{"formula": "SiO2(101) surface (α-cristobalite) bearing 4.9 OH/nm² as single silanols", "case": "reaction O-H* + WCl5 → O-WCl4* + HCl (first ligand exchange), slab model with a 1.63 nm² lateral cell", "xc": "r²SCAN+rVV10", "remark": "this method missed its lab check on barriers; a higher saddle may lie on the way; no saddle was found", "reaction barrier referenced to the starting point of the path [eV]": 0.67, "ΔE‡_overall, largest rise from any state to a subsequent one, desorption step included [eV]": 0.67}
{"formula": "silicon (100) surface, 2×1 dimer reconstruction, with one chlorine atom on each dimer atom", "case": "reaction SiH3Cl → SiH3* + Cl* (opening one of the surface's Si-Si bonds), 1.18 nm² of surface per supercell", "xc": "rev-vdW-DF2//r²SCAN+rVV10", "remark": "r2SCAN+rVV10 missed its lab check on barriers", "activation barrier relative to the adsorbed state [eV]": 2.72, "ΔETS (vs. separated reactants) [eV]": 2.53}
{"formula": "bare silicon (001) wafer surface, 2×1 reconstructed", "case": "reaction SiH3Cl(g) → SiH2Cl* + H* (dissociative adsorption; SiH2Cl goes to the Ge atom and H to the Si atom) at neighbouring atoms of two dimers in one row (bare Si and bare Ge), slab model with a 2.36 nm² lateral cell", "xc": "RPBE//r²SCAN+rVV10", "remark": "r2SCAN+rVV10 missed its lab check on barriers; a state with two lone dangling bonds may have a lower, spin-polarized form", "Ea from the adsorbed state [eV]": 0.37, "relative energy of the transition state (zero = separated reactants) [eV]": 0.52, "activation energy for the back reaction [eV]": 1.48, "energetic span δE, max(Ej − Ei) with state j after state i [eV]": 0.52}
{"formula": "β-Si3N4(0001) terminated with 6.0 NH2 and 6.0 NH groups per nm²", "case": "reaction N-H* + SiHCl3 → N-SiCl3* + H2 (first ligand exchange), simulation box cross-sectional area: 1.50 nm2", "xc": "rev-vdW-DF2//r²SCAN+rVV10", "remark": "r2SCAN+rVV10 missed its lab check on barriers", "activation energy Ea measured from the adsorbed state [eV]": 1.22, "transition state energy ETS referenced to the non-interacting reactants [eV]": 0.67, "backward activation energy from the adsorbed product complex [eV]": 1.81, "effective activation barrier E_eff (maximum height of any state above any preceding state, desorption included) [eV]": 1.22}
{"formula": "Mo(110) (clean surface)", "case": "reaction MoCl5 → MoCl5* (between the inhibitors) at a full inhibitor layer of butanal (bound by butanal → C4H7O* + ½ H2; 5.9 per nm²), less one molecule per cell,, 1.54 nm² of surface per supercell", "xc": "optB88-vdW//r²SCAN+rVV10", "remark": "not checked against measurements; the adsorbed precursor is ionized, so this holds only at about one per cell; the inhibitors move aside, over an unknown barrier; the top may be a constrained point on the way into the layer", "activation barrier relative to the adsorbed state [eV]": 0.30}